Calculated properties

CdZn4O5 (Cm), neutral Zn vacancy (site 3 of 4), 30-atom cell, from the pure elements by PBE -> energy of formation 5.43 eV
Ruddlesden–Popper LiLaTiO$_4$, (100) surface, 5.6 Å film by PBE -> ⟨d$_{NN}$⟩ 2.000 Å, film thickness (nucleus to nucleus) 4.385 Å, minimum interatomic distance 1.760 Å
Mo$_3$Ag (P2/m), neutral Ag-on-Mo antisite defect (14-fold site), 24-atom cell, Mo-rich by PET-MAD-S 1.6 (machine-learned potential) -> energy of formation -0.12 eV
HfSSe (P3m1), sheet, 5 layers by HSE06@PBE -> calculated minimum direct band gap 2.493 eV